* Ga4PAs3 (space group Amm2): PET-OMAD-S+D3(BJ) (machine-learned potential) compression modulus 74 GPa
* B4P3As (space group I-42m), -3% uniaxial strain along [001], other dimensions held: GGA-PBEsol (remark: without LO-TO splitting) highest optical phonon frequency at Γ 832 1/cm
* Ti2Br5Cl (space group Amm2): HSE06+D3(BJ) (remark: doubtful: a missing or small moment may come from starting with too little spin, or none) calculated energy gap 1.5 eV
* Rb4Mg2SnSi (space group Amm2): PET-OMat-S (machine-learned potential) Hill-averaged shear modulus GH 5.90 GPa, isotropic Young's modulus in the Voigt–Reuss–Hill (VRH) scheme 15.19 GPa, polycrystalline Poisson's ratio ν (Hill average) 0.287, polycrystalline longitudinal elastic wave velocity vl 2.704 km s⁻¹, aggregate shear-wave velocity VS 1.479 km s⁻¹, elastic-constant Debye temperature TD 142.0 K
* In2F3 (space group C2/m): SevenNet-l3i5 (machine-learned potential) cell volume per atom 20 Å³ per atom
* Cd3Hg2S3Te2 (space group I-4m2), +1.2% uniaxial strain along [001]: GGA-PBEsol cell volume per atom 29 Å³ per atom
* Ag3Mn3VS8 (silver manganese vanadium sulfide) (space group R-3m): GGA-PBEsol calculated energy gap 0.0 eV
* Sr4TiCoO8 (strontium titanium cobalt oxide) (space group Cmmm): HSE06 hybrid DFT magnetic moment 0.1 Bohr magnetons per atom
* ZrSnSi2O8 (space group I-4), +3% biaxial strain in the (001) plane: SevenNet-0 (machine-learned potential) strain energy 21.20 meV/atom, mean in-plane normal stress in the tension-positive convention 10.69 GPa
* HgGaBr4 (mercury gallium bromide) (space group P-1): MACE-MPA-0+D3(BJ) (machine-learned potential) ΔEf -1.0 eV atom⁻¹
* Al2NP (space group Pmma): r²SCAN+D3(BJ) cell volume per atom 14 Å³ per atom
* Pb2SBr2 (space group R-3m): BEEF-vdW calculated direct band gap 1.730 eV